First-principles data

Within r2SCAN+rVV10, Ga1 In1 S2 (space group R3m, rhombohedral) is found to have an electron effective mass of 0.21 m₀.
Within DFT-HSE06, Cs1 O4 Sb2 Tl1 (space group C2, monoclinic) is found to have a computed smallest direct band-gap energy E_g,dir of 3.43 eV.
Within DFT-r2SCAN, S2 Tl1 Zr1 (space group P6_3/mmc, hexagonal) is found to have a volume per atom of 26.1 Å3/atom.
Ga8Zr2N9 (space group P3m1) was studied in DFT-r2SCAN, where its magnetic moment per atom equals 0.00 μB per atom.
Li3 S4 V1 (space group I-42m, tetragonal) was studied in DFT (LDA), where its reflectance at a wavelength of 58.4 nm from time-dependent density functional theory equals 5.6 %, its reflectance at a wavelength of 30.4 nm from time-dependent density functional theory equals 0.05 %, its absorption length at 58.4 nm (TDDFT) equals 22.5 nm and its absorption length at 30.4 nm (TDDFT) equals 266.4 nm.
Y3Ru2Ge3 (space group Cmcm) was studied in r2SCAN+rVV10, where its free-carrier plasma frequency along the direction where it is highest equals 2.78 eV and its ħω_p,max − ħω_p,min equals 1.02 eV.
Rb2AgNbS4 (space group Fddd) was studied in r2SCAN+rVV10, where its ρ_calc equals 3.59 g/cm3, its ΔE vs. competing phases equals -10 meV per atom and its energy of cohesion equals 4.18 eV atom⁻¹.
Within DFT-HSE06, chalcopyrite ZnSnAs2 is found to have a computed smallest direct band-gap energy E_g,dir of 0.70 eV. In the lab, ZnSnAs2 (I-42d) shows a band gap of 0.73 eV (chalcopyrite, 300 K).
PbY2Br4Cl4 (space group C2/m) was studied in r2SCAN+rVV10, where its static relative permittivity equals 8.8.
Na2 O4 W1 (space group C2/c, monoclinic) was studied in DFT-r2SCAN, where its static relative permittivity equals 9.0. Experiment gives Na2 O4 W1 (Fd-3m) a static permittivity of 5.6 (ceramic, microwave frequency).
Within DFT-r2SCAN, Ge1 Ir1 Mg1 (space group Pnma, orthorhombic) is found to have a volume per atom of 16.3 Å3/atom.
Within DFT-r2SCAN, H1 Pd1 (space group P4_2/mmc, tetragonal) is found to have a formation enthalpy of -0.11 eV atom⁻¹.
Within r2SCAN+rVV10, Ba2 Cu1 Na1 O4 (space group I4/mmm, tetragonal) is found to have a volume per atom of 15.8 Å3/atom.
As1 Cl1 Si1 (space group Pnnm, orthorhombic) was studied in r2SCAN+rVV10, where its ρ_calc equals 3.18 g/cm3, its ΔE vs. competing phases equals 39 meV per atom and its energy of cohesion equals 3.71 eV atom⁻¹.
Within r2SCAN, from the optical spectrum, LiPtIn2 (space group Fm-3m) is found to have a Drude plasma frequency of 7.24 eV.
Within DFT-PBEsol, SrMgBiH (space group R-3m) is found to have a computed smallest direct band-gap energy E_g,dir of 1.51 eV.